DFT results

r2SCAN gives hexagonal Ni3In [P63/mmc, No. 194] a nearest-neighbour Ni–Ni distance of 2.48 Å and a shortest Ni–In distance of 2.65 Å. r2SCAN gives cubic Sc2GaS4 [Fd-3m, No. 227] a shortest Ga–S distance of 2.32 Å and a shortest Sc–S distance of 2.59 Å. r2SCAN predicts that trigonal Cs2MgMnH6 [P-3m1, No. 164] has a shortest Mn–H distance of 1.71 Å, a shortest Mg–H distance of 1.99 Å and a shortest Cs–H distance of 3.14 Å. r2SCAN predicts that orthorhombic Y2NpO6 [Immm, No. 71] has a shortest Np–O distance of 2.13 Å and a shortest Y–O distance of 2.29 Å. r2SCAN predicts that tetragonal ScNbZn6 [P4/mmm, No. 123] has a shortest Nb–Zn distance of 2.76 Å, a nearest-neighbour Zn–Zn distance of 2.76 Å and a shortest Sc–Zn distance of 2.80 Å. r2SCAN gives La2Rh3CuGa4 [P-4m2] a shortest Cu–Ga distance of 2.48 Å, a shortest Rh–Ga distance of 2.48 Å and a shortest La–Rh distance of 3.29 Å. r2SCAN gives tetragonal TaRh4Zn3 [P4/mmm, No. 123] a shortest Rh–Zn distance of 2.61 Å and a shortest Ta–Rh distance of 2.63 Å. r2SCAN predicts that rhombohedral HoCo12B6 [R-3m, No. 166] has a shortest Co–B distance of 2.00 Å and a shortest Ho–B distance of 2.99 Å. r2SCAN+rVV10 predicts that monoclinic Tl3NpSe4 [C2/c, No. 15] has a shortest Tl–Se distance of 2.71 Å and a shortest Np–Se distance of 2.82 Å. r2SCAN predicts that orthorhombic Mg2CuAu5 [Pbam, No. 55] has a shortest Cu–Au distance of 2.69 Å and a shortest Mg–Au distance of 2.77 Å. r2SCAN gives Ti6RhSb2 [P-62m] a shortest Ti–Rh distance of 2.51 Å and a shortest Ti–Sb distance of 2.82 Å. r2SCAN+rVV10 predicts that monoclinic Y4Se5S [C2/m, No. 12] has a shortest Y–Se distance of 2.72 Å and a shortest Y–S distance of 2.89 Å. r2SCAN gives monoclinic Au3SiP7 [P21/m, No. 11] a nearest-neighbour P–P distance of 2.18 Å, a shortest Au–P distance of 2.40 Å and a shortest Si–P distance of 2.41 Å. r2SCAN predicts that Tl2UOs3O12 [R-3m] has a shortest Os–O distance of 1.88 Å, a shortest U–O distance of 2.09 Å and a shortest Tl–O distance of 2.83 Å. r2SCAN predicts that half-Heusler LuNiSb has a shortest Lu–Ni distance of 2.70 Å and a shortest Ni–Sb distance of 2.70 Å. r2SCAN predicts that tetragonal Zr2Nb2Rh [I4/mmm, No. 139] has a nearest-neighbour Nb–Nb distance of 2.79 Å and a shortest Zr–Rh distance of 2.86 Å.